[r2SCAN] SrMgAg2 (P6_3/mmc, no. 194): D(EF) = 0.45 per eV per atom
[r2SCAN] TaNbVMo (Imm2, no. 44): D(EF) = 0.96 per eV per atom
[r2SCAN] MgSc2Se3 (Immm, no. 71): D(EF) = 0.51 per eV per atom
[r2SCAN] V7Ni6 (R-3m): D(EF) = 0.90 per eV per atom
[r2SCAN] BaRhPdSn2 (P4/nmm): D(EF) = 0.45 per eV per atom
[r2SCAN] Ba6AgIn5 (Cmmm, no. 65): D(EF) = 0.68 per eV per atom
[r2SCAN] HfTiPd4 (C2/m, no. 12): D(EF) = 0.50 per eV per atom
[r2SCAN] CoGeAs (P2_1/c, no. 14): D(EF) = 0.31 per eV per atom